- WCl5 on an initially clean TiO2(101) surface, anatase polymorph, molecularly adsorbed at 0.86 per nm²: r2SCAN+rVV10 distortion energy of the surface on adsorption 2.35 eV, molecular deformation energy on adsorption 1.78 eV, interaction energy of the deformed adsorbate and surface -6.35 eV, dispersion component of the adsorption energy from the nonlocal correlation functional -0.63 eV, ΔE_ZPE on adsorption 0.03 eV, highest normal-mode wavenumber of the adsorbate in the harmonic approximation 402 cm^-1
- Cl adatom on hydroxylated monoclinic ZrO2(001) with 7.5 bridging OH per nm², 0.93/nm² coverage: r2SCAN+rVV10 distortion energy of the surface on adsorption 0.54 eV, interaction energy of the deformed adsorbate and surface -1.88 eV, dispersion component of the adsorption energy from the nonlocal correlation functional -0.17 eV, ΔE_ZPE on adsorption 0.03 eV, highest normal-mode wavenumber of the adsorbate in the harmonic approximation 283 cm^-1